Computed values

Formula & Space group & System & Method & Remark & Result \\
\hline
CrFeSi2 & P21, No. 4 & - & DFT (r2SCAN) & the magnetic order is undecided & maximum local moment m_max 1.50 μB; magnetic polarization J 0.00 T; magnitude of the spin polarization at the Fermi level 0.0 %; lowest energy among non-FM spin configurations, referenced to FM -1 meV per magnetic atom \\
NaAg2 & Fd-3m & - & DFT (r2SCAN) & - & magnetic moment 0.00 μB/atom \\
VFeRu2 & Fm-3m & - & DFT (r2SCAN) & - & atomic volume 13.3 Å³ per atom \\
NiPtTaTe2 & Pnma, No. 62 & - & r2SCAN+rVV10 & - & magnetic moment 0.00 μB/atom \\
Ta2Nb3B6 & Cmmm, No. 65 & - & DFT-PBE & - & atomic volume 10.8 Å³ per atom \\
CsAgF2 & P3121 & - & DFT (r2SCAN) & - & magnetic moment 0.00 μB/atom \\
GdMgZn2 & Fm-3m, No. 225 & - & DFT (r2SCAN) & - & bulk modulus 64 GPa \\
BaSrZn2Sn2 & P-6m2 & - & DFT (r2SCAN) & - & heat of formation -0.60 eV per atom \\
TaMoReB6 & P3m1, No. 156 & spin-restricted & DFT (r2SCAN) & - & shear modulus G 250 GPa; Young modulus 594 GPa \\
RbLiCrO4 & P31c & - & r2SCAN+rVV10 & - & magnetic moment 0.00 μB/atom \\
orthorhombic distrontium silicide & - & - & hybrid DFT (HSE06) & - & computed VBM–CBM gap 0.81 eV \\
Cs2SnGeBr6 & Fm-3m, No. 225 & - & r2SCAN+rVV10 & - & atomic volume 35.7 Å³ per atom \\